Simulation summary

At the HSE level, chlorine at an interstitial site (Cl_i) in GaAl7N8 (Cm) (ordered alloy, chemical potentials referenced to the elemental phases) (remark: a lower state may be missing; not checked against measurements) shows a formation energy with the Fermi level at midgap of 6.81 eV, a defect charge state q (E_F at midgap) of 1 e, a formation energy E_f of the defect with charge +1 for a Fermi level at the top of the valence band of 4.20 eV and a formation energy E_f of the defect with charge -1 for a Fermi level at the top of the valence band of 10.57 eV.

According to r2SCAN+rVV10 with HSE06 band edges, molybdenum-site gallium (Ga_Mo) in 2H-MoSe2 (Δμ_i = 0 for all elements, relative to the elemental phases) (remark: not checked against measurements) has a formation energy with the Fermi level at midgap of 3.74 eV and a defect charge state q (E_F at midgap) of -1 e.

At the rev-vdW-DF2 with HSE06 band edges level, cobalt at an interstitial site (Co_i) in 2H-MoS2 (P6_3/mmc) (Δμ_i = 0 for all elements, relative to the elemental phases) (remark: a lower state may be missing; not checked against measurements) shows a formation energy with the Fermi level at midgap of 1.06 eV and a defect charge state q (E_F at midgap) of -1 e.

According to rev-vdW-DF2 with HSE06 band edges, potassium at an interstitial site (K_i) in beta-Si3N4 (Δμ_i = 0 for all elements, relative to the elemental phases) (remark: a lower state may be missing; not checked against measurements) has a formation energy with the Fermi level at midgap of 1.32 eV and a defect charge state q (E_F at midgap) of 1 e.

According to rev-vdW-DF2 with HSE06 band edges, tellurium-site hydrogen (H_Te) in ZnTe (Δμ_i = 0 for all elements, relative to the elemental phases) (remark: not checked against measurements) has a formation energy with the Fermi level at midgap of 2.86 eV and a defect charge state q (E_F at midgap) of 1 e.

According to HSE, zirconium-site nickel (Ni_Zr) in ZrO2 (P4_2/nmc) (Δμ_i = 0 for all elements, relative to the elemental phases) (remark: a hybrid suits this metal reservoir poorly; not checked against measurements) has a formation energy with the Fermi level at midgap of 7.88 eV, a defect charge state q (E_F at midgap) of -2 e, a formation energy E_f of the defect with charge +4 for a Fermi level at the top of the valence band of 3.92 eV, a formation energy E_f of the defect with charge +3 for a Fermi level at the top of the valence band of 5.18 eV, a formation energy E_f of the defect with charge -1 for a Fermi level at the top of the valence band of 11.69 eV and a formation energy E_f of the defect with charge -2 for a Fermi level at the top of the valence band of 13.62 eV.

According to r2SCAN with HSE06 band edges, germanium-site nickel (Ni_Ge) in zinc-blende GeSi (F-43m) (Δμ_i = 0 for all elements, relative to the elemental phases) (remark: not checked against measurements) has a formation energy with the Fermi level at midgap of 1.45 eV and a defect charge state q (E_F at midgap) of -1 e.

According to r2SCAN with HSE06 band edges, nickel at an interstitial site (Ni_i) in ferroelectric LiTaO3 (Δμ_i = 0 for all elements, relative to the elemental phases) (remark: a lower state may be missing; not checked against measurements) has a formation energy with the Fermi level at midgap of 0.18 eV and a defect charge state q (E_F at midgap) of 2 e.

According to r2SCAN+rVV10 with HSE06 band edges, indium-site lanthanum (La_In) in InSb (Δμ_i = 0 for all elements, relative to the elemental phases) (remark: an unsure finite-size correction; not checked against measurements) has a formation energy with the Fermi level at midgap of -0.57 eV and a defect charge state q (E_F at midgap) of 0.00 e.

At the r2SCAN with HSE06 band edges level, nitrogen-site boron (B_N) in AlN (Δμ_i = 0 for all elements, relative to the elemental phases) (remark: not checked against measurements) shows a formation energy with the Fermi level at midgap of 7.43 eV and a defect charge state q (E_F at midgap) of 0.00 e.

According to r2SCAN with HSE06 band edges, silicon-site iron (Fe_Si) in sinoite (Si2ON2) (Δμ_i = 0 for all elements, relative to the elemental phases) (remark: not checked against measurements) has a formation energy with the Fermi level at midgap of 3.93 eV and a defect charge state q (E_F at midgap) of -1 e.

At the HSE level, aluminum-site yttrium (Y_Al) in alpha-Al2O3 (R-3c) (Δμ_i = 0 for all elements, relative to the elemental phases) (remark: a hybrid suits this metal reservoir poorly; not checked against measurements) shows a formation energy with the Fermi level at midgap of 1.01 eV, a defect charge state q (E_F at midgap) of 0.00 e, a formation energy E_f of the defect with charge +1 for a Fermi level at the top of the valence band of 0.65 eV and a formation energy E_f of the defect with charge 0 for a Fermi level at the top of the valence band of 1.01 eV.

At the HSE level, phosphorus at an interstitial site (P_i) in rutile SnO2 (P4_2/mnm) (Δμ_i = 0 for all elements, relative to the elemental phases) (remark: a lower state may be missing; an unsure finite-size correction; not checked against measurements) shows a formation energy with the Fermi level at midgap of -2.48 eV, a defect charge state q (E_F at midgap) of 5 e and a formation energy E_f of the defect with charge +5 for a Fermi level at the top of the valence band of -9.64 eV.

At the r2SCAN with HSE06 band edges level, tantalum-site silicon (Si_Ta) in orthorhombic Ta3N5 (Wyckoff position 8f, coordinated by 6 N at 2.09 Å on average, all Δμ = 0) (remark: not checked against measurements) shows a formation energy with the Fermi level at midgap of 2.99 eV and a defect charge state q (E_F at midgap) of -1 e.

According to HSE, aluminum at an interstitial site (Al_i) in MgO (Δμ_i = 0 for all elements, relative to the elemental phases) (remark: a lower state may be missing; not checked against measurements) has a formation energy with the Fermi level at midgap of 5.85 eV, a defect charge state q (E_F at midgap) of 3 e, a formation energy E_f of the defect with charge +3 for a Fermi level at the top of the valence band of -3.96 eV, a formation energy E_f of the defect with charge +2 for a Fermi level at the top of the valence band of 0.50 eV and a formation energy E_f of the defect with charge +1 for a Fermi level at the top of the valence band of 5.14 eV.

According to rev-vdW-DF2 with HSE06 band edges, chlorine at an interstitial site (Cl_i) in As2Se3 (C2/m) (Δμ_i = 0 for all elements, relative to the elemental phases) (remark: a lower state may be missing; not converged with the cell's size; not checked against measurements) has a formation energy with the Fermi level at midgap of 0.70 eV and a defect charge state q (E_F at midgap) of 1 e.

According to rev-vdW-DF2 with HSE06 band edges, Zr on B's site in h-BN (P63/mmc) (with the pure elements as reservoirs) (remark: not converged with the cell's size; not checked against measurements) has a formation energy with the Fermi level at midgap of 3.73 eV and a defect charge state q (E_F at midgap) of 1 e.

At the r2SCAN with HSE06 band edges level, scandium-site gallium (Ga_Sc) in C-type Sc2O3 (Wyckoff site 8a, coordination number 6 with O ligands, mean distance 2.12 Å, each chemical potential equal to the energy per atom of the pure element) (remark: a lower state may be missing; not checked against measurements) shows a formation energy with the Fermi level at midgap of 4.87 eV and a defect charge state q (E_F at midgap) of 0.00 e.

According to HSE, Y on Zr's site in HfZrO4 (P21) (an ordered alloy, with the pure elements as reservoirs) (remark: a hybrid suits this metal reservoir poorly; not checked against measurements) has a formation energy with the Fermi level at midgap of 0.50 eV, a defect charge state q (E_F at midgap) of -1 e, a formation energy E_f of the defect with charge +1 for a Fermi level at the top of the valence band of 1.78 eV and a formation energy E_f of the defect with charge -1 for a Fermi level at the top of the valence band of 3.37 eV.

According to r2SCAN with HSE06 band edges, yttrium-site phosphorus (P_Y) in YAG (Y3Al5O12) (Ia-3d) (Δμ_i = 0 for all elements, relative to the elemental phases) (remark: not checked against measurements) has a formation energy with the Fermi level at midgap of 8.63 eV and a defect charge state q (E_F at midgap) of 0.00 e.

According to r2SCAN with HSE06 band edges, aluminum-site zinc (Zn_Al) in ScAl7N8 (Cm) (alloy with ordered site occupancy, 2a crystallographic site with 4 adjacent nitrogen atoms, 1.91 Å away on average, μ_i set to the energy per atom of each pure element) (remark: not checked against measurements) has a formation energy with the Fermi level at midgap of 3.16 eV and a defect charge state q (E_F at midgap) of -1 e.

According to r2SCAN with HSE06 band edges, hafnium-site boron (B_Hf) in monoclinic HfO2 (P2_1/c) (Δμ_i = 0 for all elements, relative to the elemental phases) (remark: not checked against measurements) has a formation energy with the Fermi level at midgap of 5.61 eV and a defect charge state q (E_F at midgap) of -1 e.

According to HSE, germanium-site oxygen (O_Ge) in GeSi3 (P-4m2) (ordered alloy, chemical potentials referenced to the elemental phases) (remark: not checked against measurements) has a formation energy with the Fermi level at midgap of -0.45 eV, a defect charge state q (E_F at midgap) of 0.00 e, a formation energy E_f of the defect with charge 0 for a Fermi level at the top of the valence band of -0.45 eV and a formation energy E_f of the defect with charge -1 for a Fermi level at the top of the valence band of 0.33 eV.

According to r2SCAN with HSE06 band edges, molybdenum at an interstitial site (Mo_i) in GaN (Δμ_i = 0 for all elements, relative to the elemental phases) (remark: a lower state may be missing; not checked against measurements) has a formation energy with the Fermi level at midgap of 7.31 eV and a defect charge state q (E_F at midgap) of 2 e.

According to r2SCAN with HSE06 band edges, carbon-site tungsten (W_C) in 4H-SiC (Wyckoff position 2b, coordinated by 4 Si at an average distance of 1.88 Å, chemical potentials referenced to the elemental phases (Δμ_i = 0)) (remark: not converged with the cell's size; not checked against measurements) has a formation energy with the Fermi level at midgap of 9.16 eV and a defect charge state q (E_F at midgap) of 1 e.

According to HSE, arsenic-site silicon (Si_As) in AlAs (Δμ_i = 0 for all elements, relative to the elemental phases) (remark: not checked against measurements) has a formation energy with the Fermi level at midgap of 2.01 eV, a defect charge state q (E_F at midgap) of -1 e, a formation energy E_f of the defect with charge 0 for a Fermi level at the top of the valence band of 2.37 eV and a formation energy E_f of the defect with charge -1 for a Fermi level at the top of the valence band of 3.06 eV.

At the HSE level, fluorine at an interstitial site (F_i) in GaSb (Δμ_i = 0 for all elements, relative to the elemental phases) (remark: an unsure finite-size correction; a lower state may be missing; not checked against measurements) shows a formation energy with the Fermi level at midgap of -2.19 eV, a defect charge state q (E_F at midgap) of -1 e, a formation energy E_f of the defect with charge +1 for a Fermi level at the top of the valence band of -2.05 eV and a formation energy E_f of the defect with charge -1 for a Fermi level at the top of the valence band of -1.75 eV.

According to HSE, oxygen-site fluorine (F_O) in B-Ta2O5 (Wyckoff position 8f, coordinated by 2 Ta at 1.92 Å on average, all Δμ = 0) (remark: not checked against measurements) has a formation energy with the Fermi level at midgap of -1.60 eV, a defect charge state q (E_F at midgap) of 1 e, a formation energy E_f of the defect with charge +1 for a Fermi level at the top of the valence band of -3.98 eV and a formation energy E_f of the defect with charge 0 for a Fermi level at the top of the valence band of 0.55 eV.

According to HSE, vanadium (V, which isn't a vacancy) on Ge's site in diamond-cubic Ge (Fd-3m) (with the pure elements as reservoirs) (remark: an unsure finite-size correction; a hybrid suits this metal reservoir poorly; not checked against measurements) has a formation energy with the Fermi level at midgap of 1.17 eV, a defect charge state q (E_F at midgap) of -1 e, a formation energy E_f of the defect with charge 0 for a Fermi level at the top of the valence band of 1.51 eV and a formation energy E_f of the defect with charge -1 for a Fermi level at the top of the valence band of 1.55 eV.

According to HSE, K on Ba's site in tetragonal BaTiO3 (P4mm) (with the pure elements as reservoirs) (remark: the perfect host is probably unstable at 0 K; not checked against measurements) has a formation energy with the Fermi level at midgap of 3.48 eV, a defect charge state q (E_F at midgap) of -1 e and a formation energy E_f of the defect with charge -1 for a Fermi level at the top of the valence band of 5.16 eV.

At the rev-vdW-DF2 with HSE06 band edges level, niobium-site calcium (Ca_Nb) in B-Nb2O5 (C2/c) (Δμ_i = 0 for all elements, relative to the elemental phases) (remark: not checked against measurements) shows a formation energy with the Fermi level at midgap of 3.84 eV and a defect charge state q (E_F at midgap) of -3 e.

According to r2SCAN+rVV10 with HSE06 band edges, germanium-site iridium (Ir_Ge) in α-GeTe (R3m) (Δμ_i = 0 for all elements, relative to the elemental phases) (remark: not checked against measurements) has a formation energy with the Fermi level at midgap of 0.93 eV and a defect charge state q (E_F at midgap) of -3 e.